Crystal; Symmetry; System; Functional; Result
Cr6C; C2/m; -; r²SCAN; "density ρ 6.62 g/cm^3; ΔE vs. competing phases 38 meV per atom; atomization energy per atom 4.04 eV atom⁻¹; DOS at the Fermi level 0.11 per eV per atom"
Au-Ag-Ga compound Au2AgGa; I-4, no. 82; -; PBEsol; average volume per atom 17.0 Å^3/atom
Li-Tl-Bi compound Li2TlBi; P6_3/mmc, no. 194; -; r2SCAN+rVV10; K_0 32 GPa
cobalt manganese chromium telluride (CoMnCr2Te6); P-31m, no. 162; -; r²SCAN; net spin moment 1.03 Bohr magnetons per atom
K2NiF4-type Ba2ZrO4; -; -; r2SCANh; formation energy from the elements -3.40 eV atom⁻¹
Hf2Zr2Mn6InGa; P-3m1; -; r2SCAN+DMFT at 600 K with a fixed double counting, paramagnetic; "paramagnetic DMFT band gap 0.0 eV; long-lived local magnetic moment (DMFT) 1.80 μB"
silver bismuth ruthenium oxide (AgBiRuO4); Pnma, no. 62; -; PET-OMat, harmonic, on a structure that the potential relaxed and DFT didn't; "lowest zone-center optical phonon frequency (MLIP, imaginary shown as negative) 30 cm^-1; ML-potential frequency of the top Gamma-point phonon excluding the LO shift 558 cm^-1; lowest vibrational wavenumber among modes that double the unit cell (machine-learned force field, negative when imaginary) 25 cm^-1; largest imaginary phonon frequency from a machine-learning potential (given as negative, 0 if none) 0 cm^-1; highest phonon frequency from a machine-learned interatomic potential 558 cm^-1; first moment of the normalised phonon DOS from a machine-learned potential 260 cm^-1"
strontium niobium oxide (Sr2Nb5O9); P4/mmm, no. 123; -; r2SCAN+DMFT at 600 K; relative DMFT spectral weight of the magnetic ions at the poorer gap edge (taken as 0 for no gap or a gap set by a wide band) 0.00 %
brownmillerite Ca2MnFeO5; -; -; r2SCAN+U; "density ρ 4.07 g/cm^3; ΔE vs. competing phases 6 meV per atom"
Ag4TeO5; I4/m, no. 87; -; r2SCANh; formation energy from the elements -0.53 eV atom⁻¹
Ag2TaSbO6; C2/m, no. 12; -; r²SCAN; "high-frequency dielectric constant 4.33; frequency of the softest optical mode at the Brillouin-zone center 35 cm^-1; highest zone-centre phonon wavenumber with the longitudinal-optical (LO) correction 958 cm^-1"
Ba-Al-Sn compound BaAlSn3; Pnma, no. 62; -; r²SCAN; formation energy from the elements -0.34 eV atom⁻¹
BiMnSiO5; C2/c, no. 15; -; r²SCAN; "maximum local magnetic moment 3.17 μB; magnetic polarization J 0.00 T; E(lowest non-FM order) − E(FM) -4 meV per magnetic atom"
Cr3O4; I41/amd; -; r2SCANh; "computed min. direct gap 2.31 eV; density ρ 5.07 g/cm^3; ΔE vs. competing phases 69 meV per atom"
titanium chromium carbide (Ti3CrC4); Cmmm, no. 65; double counting: fixed, bands: pbesol, kelvin: 600; PBEsol+DMFT at 600 K with a fixed double counting; relative DMFT spectral weight of the magnetic ions at the poorer gap edge (taken as 0 for no gap or a gap set by a wide band) 0.00 %
beryllium molybdenum oxide (BeMo2O4); Fd-3m, no. 227; -; r2SCAN+U; "maximum local magnetic moment 1.81 μB; magnetic polarization J 0.92 T"